BaHg [Pm-3m, no. 221] by rSCAN -> average volume per atom 36.9 A^3/atom
Zn2SeTe [R3m] by PET-OMAD-S (machine-learned potential) -> average volume per atom 25.2 A^3/atom